DFT results

r2SCAN+rVV10 run on initially bare Cu(111), after adsorbing 13.7 S per nm², 0.66 nm² cell (remark: a rebuilt layer, which a real surface needn't reach; from a provisional projection) finished: average ICOHP of the intact Cu–Cu back bonds before surface modification, for a lifted surface Cu that binds 2 added S = -0.92 eV, average ICOHP of the intact back bonds to Cu after modification, for a lifted surface Cu atom bonded to 2 added S = -0.57 eV